C12H10Cl2HgN4O2 (P2/c); r²SCAN + SOC; spin-splitting energy ΔE (VB) 0.00 meV; α (VB spin splitting) 0.00 eV Å; conduction-band spin splitting Δ_c 0.00 meV; k-linear conduction-band spin-splitting coefficient 0.00 eV Å
CoNbGe (Pnma); r²SCAN; electron occupation of the 4p subshell per germanium atom 3.0; occupied Ge 4p band center relative to the Fermi level -4.04 eV
AgPd3Ba8 (R-3m); r²SCAN+rVV10; elastic shear modulus 6.1 GPa; modulus of elasticity in tension 16.0 GPa; Poisson's ratio 0.30; volumetric mass density 4.66 g/cm^3; hydrostatic bulk modulus 12.6 GPa; Ranganathan–Ostoja-Starzewski anisotropy index 0.61
CuPb2Cs3Cl9 (C2/m); r²SCAN+U+rVV10; formation enthalpy -1.64 eV per atom
Ir4CoLa2As3 (P-4m2); r²SCAN; electron occupation of the 5d subshell per lanthanum atom 2.3; occupied La 5d band center relative to the Fermi level -3.15 eV; electron occupation of the 4f subshell per lanthanum atom 0.2; occupied La 4f band center relative to the Fermi level -2.16 eV; electron occupation of the 3d subshell per cobalt atom 7.5; occupied Co 3d band center relative to the Fermi level -3.39 eV
Cs4I3Cl (Cmmm); r²SCAN + SOC; spin-splitting energy ΔE (VB) 0.00 meV; α (VB spin splitting) 0.00 eV Å; conduction-band spin splitting Δ_c 0.00 meV; k-linear conduction-band spin-splitting coefficient 0.00 eV Å
Ga7Mg (Fm-3m); r²SCAN; bare plasma frequency ω_pl 9.71 eV; √⟨v_F²⟩ 13.4 ×10⁵ m/s; ρλ 7.37 ×10⁻¹⁶ Ω m²
MnV6Si (Pm-3); r²SCAN; volume dependence of the magnetic moment, ∂ln m/∂ln V 4.60; hydrostatic bulk modulus 172 GPa